1. Ru(0001) with a quarter monolayer of hcp-hollow O in a (2×2) cell, compared with amorphous HfO2 at 6.7 OH nm⁻², initial uptake of tetrakis(tert-butoxo)hafnium with no inhibitor, gas-phase precursor at a pressure of 10 Pa: transition-state theory on rev-vdW-DF2//r2SCAN+rVV10 (no better than guessing on published processes) (remark: this method missed its lab check on sticking probabilities; first steps on ideal surfaces, not a film's selectivity; one patch of a glass that a learned potential made; this approach missed its lab check on selectivity; uptake on O-covered Ru may be too high) log10 of the uptake rate on O-covered Ru over that on HfO2 (150 °C) 0.0, log10 of the uptake rate on O-covered Ru over that on HfO2 (250 °C) -0.4